monoclinic Sc3IrC4 (C2/m) by DFT (r2SCAN) -> formation energy -0.63 eV/atom
monoclinic Pm2O3 (C2/m) by DFT (PBEsol) -> formation energy -3.42 eV/atom
tetragonal Ti2FeAl (P4/mmm) by DFT (PBE) -> formation energy -0.35 eV/atom
trigonal FrBa2BiAt2 (P-3m1) by r²SCAN+rVV10 -> formation energy -1.49 eV/atom